DFT results

## ordered Cd0.5Zn0.5S (space group P3m1, trigonal)
TPSS results
remark: doubtful: it includes the strain energy of another functional's geometry
structural energy difference relative to the Pm form: 2.53 meV atom⁻¹

## SiGe (space group P63/mmc)
PBE+D2 results
remark: doubtful: it includes the strain energy of another functional's geometry
structural energy difference relative to the Pm form: 281.1 meV atom⁻¹